At the HSE12s level, Ti substituting for Hf (3-fold site) in Hf4CrN3 (space group P63/mmc) (12.5% Ti) shows a net spin magnetic moment per cell of 6.382 μB and a maximum local spin moment of 3.724 μB.